At the DFT (PBEsol) level, ZrTiMn₂Co₂ (No. 44) (m/n superlattice, m = 1, n = 1) shows an E_form of -0.31 eV per atom.
At the DFT (PBEsol) level, Ni₄CuAgPb₂ (No. 11) (m/n superlattice, m = 2, n = 2) shows an E_form of 0.15 eV per atom.
At the PET-OMat-S (machine-learned potential) level, GdNiSn (No. 194) shows a polycrystalline shear modulus in the Voigt-Reuss-Hill approximation of 34.55 GPa, a Young's modulus (Voigt–Reuss–Hill average) of 90.14 GPa, a second-order elastic constant C11 of 149.7 GPa, a second-order elastic constant C12 of 86.64 GPa, a second-order elastic constant C13 of 56.40 GPa and a second-order elastic constant C33 of 70.87 GPa.
According to DFT (r2SCAN), W₄B₃C₃ (No. 38) (m/n superlattice, m = 1, n = 1) (remark: doubtful: the cells may differ in a second way, such as a distortion that only some of them made, so their differences needn't come from the stated change) has a DOS within ~0.4 eV of EF of 0.348 states/eV per atom.
At the r²SCAN+D3(BJ) level, PtSeS (No. 156) shows a unit-cell parameter a of 3.642 Å, a lattice parameter c of 5.131 Å, a ρ_calc of 8.626 g/cm3, an average nearest-neighbor distance ⟨dNN⟩ of 2.441 Å and an average distance from Se to its 3 nearest neighbors of 2.484 Å.
At the DFT (PBEsol) level, HfTiGe₂O₈ (No. 13) (m/n superlattice, m = 2, n = 2) (remark: doubtful) shows a me* of 2.96 mₑ.
According to hybrid DFT (HSE06), Hf₂OsAl₃ (No. 194) has a computed band gap of 0.00 eV.
According to vdW-DF3-opt1, NbGeO₄ (No. 113) (m/n superlattice, m = 2, n = 2) has a DOS within ~0.4 eV of EF of 0.267 states/eV per atom.
At the BEEF-vdW level, CoPtCu (C2/m) shows a net magnetic moment μ of 0.64 μB per atom.
According to HSEsol, LaCoIn₂Bi (No. 123) has a cell volume per atom of 24.6 A^3/atom.
According to PET-MAD-S 1.6 (machine-learned potential), BaPdAgBiSb (No. 28) (m/n superlattice, m = 2, n = 2) has a cell volume per atom of 26.7 A^3/atom.
At the WC level, PdRhAl₄ (No. 123) (m/n superlattice, m = 1, n = 1) shows a DOS within ~0.4 eV of EF of 0.448 states/eV per atom.
According to MACE-MPA-0 (machine-learned potential), Pt₄Ag₂InGa (No. 123) (m/n superlattice, m = 2, n = 2) has an E_form of -0.31 eV per atom.
At the DFT (r2SCAN) level, Pd₄Au (No. 71) (remark: doubtful: it includes the strain energy of another functional's geometry) shows an E_form of -0.02 eV per atom.
According to HSE06+D3, a nanosheet of Sc₂Se₃ (bilayer, 180° twist, Se above subsurface Se) (remark: doubtful: two programs disagree under rev-vdW-DF2) has an interlayer binding energy Eb of the two sheets of 0.217 J/m².
According to SevenNet-l3i5 (machine-learned potential), CoPdNi2 (R-3m) has a polycrystalline shear modulus in the Voigt-Reuss-Hill approximation of 81.87 GPa, a Young's modulus (Voigt–Reuss–Hill average) of 223.5 GPa, a second-order elastic constant C11 of 411.4 GPa, a second-order elastic constant C12 of 227.0 GPa, a second-order elastic constant C13 of 186.9 GPa and a second-order elastic constant C33 of 457.1 GPa.
At the DD-RSH-CAM level, CsRbBr₂Cl₄ (No. 166) (m/n superlattice, m = 1, n = 1) shows a computed band gap of 5.45 eV.
According to MACE-MPA-0 (machine-learned potential), MnFe₃Co₃Pt (No. 25) (m/n superlattice, m = 1, n = 1) has a cell volume per atom of 12.3 A^3/atom.
According to DFT (PBEsol), TaNbNi₃ (No. 11) (m/n superlattice, m = 2, n = 2) has a DOS within ~0.4 eV of EF of 0.602 states/eV per atom.
According to DFT (r2SCAN), Ta₃FeNi (No. 65) (m/n superlattice, m = 1, n = 1) has a net magnetic moment μ of 0.38 μB per atom.
According to OFR2, La₂MgPb (No. 225) (remark: doubtful: it includes the strain energy of another functional's geometry) has an E_form of -0.42 eV per atom.
At the PET-MAD-S 1.6 (machine-learned potential) level, Ta2Te2Se3S3 (C2) (2 + 2 superlattice) shows a cell volume per atom of 24.1 A^3/atom.
According to SCAN, W₃Sn (No. 223) has a computed band gap of 0.00 eV.
According to PET-OMAD-S (machine-learned potential), RbScSeS (No. 6) (m/n superlattice, m = 1, n = 1) has a polycrystalline shear modulus in the Voigt-Reuss-Hill approximation of 26.35 GPa, a Young's modulus (Voigt–Reuss–Hill average) of 66.03 GPa, a Poisson's ratio (Voigt–Reuss–Hill average) of 0.253, a speed of sound (longitudinal, polycrystalline) of 4.467 km/s, a transverse wave speed cT in a polycrystalline solid of 2.568 km/s and a ΘD (elastic) of 290.1 K.
According to DFT (r2SCAN), Au3InBi2 (I4/mmm) has a DOS within ~0.4 eV of EF of 0.480 states/eV per atom.
According to DFT (PBEsol), A15 Mo₃Si (No. 223) (remark: doubtful: the k-mesh, or the interpolation on it, may be too coarse) has a DOS within ~0.4 eV of EF of 0.487 states/eV per atom.
At the DFT (r2SCAN) level, K6OS2 (P-3m1) shows an optical transition energy (median) of 6.537 eV.
According to hybrid DFT (HSE06), AlInSe₂ (No. 59) (m/n superlattice, m = 2, n = 2) has a cell volume per atom of 24.8 A^3/atom.
At the DFT (PBEsol) level, Y₄Ru₂Zn₂BC (No. 123) (m/n superlattice, m = 1, n = 1) shows a computed band gap of 0.00 eV.
At the WC level, LaCdSi (I41md) shows a DOS within ~0.4 eV of EF of 0.634 states/eV per atom.
At the hybrid DFT (HSE06) level, KNaIn₂As₂ (No. 11) (m/n superlattice, m = 2, n = 2) shows an E_form of -0.48 eV per atom.
According to MACE-MPA-0 (machine-learned potential), CdTiAlGa (No. 47) (m/n superlattice, m = 1, n = 1) has a cell volume per atom of 16.8 A^3/atom.